DFT results

Calculations on the band of the torsion of OH bonded to Si (mixed with the bend of OH bonded to Hf and Si; one mode per cell) at the reacting site before the step O-H* + (O)2HfCl2* → (O)3HfCl* + HCl (earlier: HfCl4 binds at O-H and loses Cl as HCl, then the grafted group loses Cl as HCl to another O-H) on amorphous SiO₂ with 4.1 OH/nm² (in-plane cell area of 1.5 nm²) with rev-vdW-DF2 (remark: not checked against measurements; one small patch, and a learned potential made the glass) yield a per-cell infrared absorption intensity for light polarized normal to the surface of 0.1 km/mol.
Calculations on the band of the wag of GeH2 bonded to Ge and Si (one mode per cell) at the reacting site after the step Ge2H6(g) → Ge2H5* + H* (at neighbouring atoms of two dimers in one row (bare Si and bare Si)) on pristine Si(001)(2×1) (in-plane cell area of 2.4 nm²) with r2SCAN+rVV10 (remark: not checked against measurements; this method's intensities are noisy on Si and Ge, and weak ones by twofold or more; the product may have lower forms) yield a per-cell infrared absorption intensity for light polarized normal to the surface of 35 km/mol.
Calculations on the band of the antisymmetric C-H stretch of CH3 bonded to Si (2 modes per cell) at the reacting site after the step N-H* + SiMe2(NMe2)2 → N-SiMe(NMe2)2* + CH4 on (0001) face of beta-Si₃N₄ carrying 6.0 NH₂ sites and 6.0 NH sites per nm² (in-plane cell area of 1.5 nm²) with PBEsol (remark: not checked against measurements; the product may have lower forms) yield a per-cell infrared absorption intensity for light polarized normal to the surface of 4.1 km/mol.